Calculated properties

| compound | system | theory | remark | carbon–carbon distance in the transition structure (bond being broken) [Å] | modulus of the imaginary harmonic frequency of the transition structure on a rigid slab [cm-1] | net adsorbate charge at the transition state from Bader analysis [e] | ZPE correction to Ea,fwd [eV] |
|---|---|---|---|---|---|---|---|
| CHCHCHCHCH* formation from adsorbed cyclopentadienyl on Rh(111) | - | rev-vdW-DF2 | - | 1.99 | 508 | -0.29 | -0.09 |
| C6* (chain) → CCCC* + C2* on Ru(10-15) | chain-C6: a chain of bare carbon atoms | rev-vdW-DF2 | - | 1.94 | 565 | -2.10 | -0.07 |
| reaction chain-C6* → 2 CCC* on Si-terminated PtSi(011) (axes b < a < c) | chain-C6: a chain of bare carbon atoms | rev-vdW-DF2 | - | 2.49 | 250 | -3.24 | -0.09 |
| CHCHCHCC(ads) → CHCHCH(ads) + C2(ads) on mixed-terminated (Ni/Si) NiSi(111) | - | rev-vdW-DF2 | - | 2.18 | 289 | -3.99 | -0.07 |
| CCHCHCC(a) → CCHCHC(a) + C(a) on the iridium (211) surface | - | rev-vdW-DF2 | the barrier may be too low, as DFT didn't follow the whole path | 2.39 | 31 | -0.91 | -0.08 |
| elementary step CCCHO* + * → HCO* + C2* on Mo(111) | - | rev-vdW-DF2 | - | 2.02 | 215 | -2.39 | -0.05 |
| CH3C(C)NCCHN(ads) → CH3C(C)NC(ads) + HCN(ads) on mixed-terminated (Al/Co) CoAl(110) | - | rev-vdW-DF2 | - | 1.81 | 385 | -2.72 | -0.11 |